DFT results

compound, space group, case, theory, remark, result, measured
Cs2CaClI3, No. 71, "(010) surface, thickness t = 9.1 Å", r2SCAN+D3(BJ), doubtful: it includes the strain energy of another functional's geometry, surface energy 0.21 J/m2, -
Sc4Pd2Al, R-3m, "(0001) surface, 7.3 Å film", PBEsol, -, surface energy 1.03 J/m2, -
U4Co3PtSn2, No. 38, -, rVV10, -, net magnetic moment 0.52 μB/atom, -
Sr2Zn6In, P-3m1, -, HSE06, -, formation energy -0.21 eV/atom, -
RhCu5Al6, No. 65, "(010) surface, thickness t = 12.6 Å", HISS, -, calculated band gap 0.00 eV, -
TiAl2, No. 59, "(010) surface, thickness t = 3.7 Å", PBEsol, -, density of states within about 0.2 eV of the Fermi level 1.230 states/eV per atom, -
CsH, P63/mmc, "neutral Cs vacancy, 36-atom cell", LDA, -, calculated widest gap near the Fermi level 2.113 eV; calculated gap between filled and empty levels 0.000 eV, CsH (Fm-3m): band gap = 4.4 eV (at zero pressure)
Hf3Ti3GeSi2, No. 189, "(10-10) surface, thickness t = 18.1 Å", r2SCAN, -, density of states within about 0.2 eV of the Fermi level 0.713 states/eV per atom, -
Ni2GaGeO6, No. 146, "Fe_Ga, 1 in every 4 substituted", HSE06, -, spin polarisation near the Fermi level 100 %; net spin moment of the cell 17 μB, -
CrRu3, P-6m2, "(11-20) surface, 5.3 Å film", HSE06, doubtful: it includes the strain energy of another functional's geometry, surface energy 3.12 J/m2, -
VRuRhZn, No. 216, "(110) surface, thickness t = 8.4 Å", r2SCAN, -, surface energy 2.50 J/m2, -
Y2ScAu, No. 44, "(010) surface, thickness t = 12.7 Å", r2SCAN, -, mean distance to the nearest neighbour 2.925 Å; distance between the film's outermost nuclei 10.76 Å; shortest distance between two atoms 2.762 Å, -
CaV2O6, C2/c, "(110) surface, 14.0 Å film", HSE06, -, ionization energy 7.87 eV, -
In2Al2PAs3, No. 156, "(11-20) surface, thickness t = 4.1 Å", HSE06, -, mean distance to the nearest neighbour 2.430 Å; distance between the film's outermost nuclei 2.854 Å; shortest distance between two atoms 2.293 Å, -
HfPt2S6, No. 148, "2D slab, 2-layer", r2SCAN+D3(BJ)-ATM, -, cleavage energy 0.27 J/m2, -
Rb2NbBr4I2, No. 139, -, r2SCAN, -, lattice constant a 7.667 Å; lattice constant c 11.20 Å, -
Co3PdNi2, No. 123, "(110) surface, thickness t = 7.1 Å", HSE06, -, spin polarisation near the Fermi level -3.81 %, -
AlB2-type tantalum diboride, -, "Y_Ta, x_Y = 6.25%", r2SCAN-L, -, density of states within about 0.4 eV of the Fermi level 0.314 states/eV per atom, -
CaCu2Al2, No. 129, "(100) surface, thickness t = 4.1 Å", LDA, -, work function 3.74 eV, -
Zn2SnSiN4, No. 82, "neutral V_Sn, 40-atom host supercell", mTASK, -, net spin moment of the cell 4 μB; largest spin moment on one atom 0.636 μB, -
YScAgZn, No. 216, "(110) surface, thickness t = 4.9 Å", AM05, doubtful: it includes the strain energy of another functional's geometry, surface energy 1.30 J/m2, -
CsIn3, F222, "Sn substituting for In (6-fold site), 1 in 18", r2SCAN+rVV10, -, substitution energy 0.43 eV, -
Zr4PtGa, No. 97, "(100) surface, thickness t = 6.7 Å", PBEsol, -, work function 3.48 eV, -
K3Na2I5, Immm, "(010) surface, 6.8 Å film", r2SCAN, -, calculated smallest direct gap 4.669 eV, -
BaGa4, No. 139, "(100) surface, thickness t = 9.1 Å", r2SCAN, doubtful, density of states within about 0.2 eV of the Fermi level 0.534 states/eV per atom, -
Sr2Ru2O7, No. 141, "Se_O (next to 4 Sr), 1 in every 28 substituted", PBEsol, doubtful, density of states within about 0.4 eV of the Fermi level 0.524 states/eV per atom; spin polarisation near the Fermi level -0.15 %; net spin moment of the cell 1.382 μB; largest spin moment on one atom 0.849 μB, -
L12-ordered Au3Cu, -, "Sb_Au, 1 in every 24 substituted", r2SCAN+D3(BJ)-ATM, doubtful, density of states within about 0.4 eV of the Fermi level 0.306 states/eV per atom, -
beta-YDS, No. 12, "La_Y, 1 in every 6 substituted", r2SCAN+D3(BJ)-ATM, -, substitution energy 0.39 eV, -
Ga3SeS2, No. 8, -, r2SCAN+D3(BJ), -, mean electron effective mass 0.21 m_e, -
NbW2Se6, No. 8, -, rVV10, -, formation energy -0.57 eV/atom, -
Zr2TeSe, Pmc21, -, r2SCAN, -, volume 22.9 Å³/atom, -
ZrCoSi, No. 129, -, PBEsol, -, lowest optical phonon at the zone centre (negative if imaginary) 145.7 cm⁻¹, -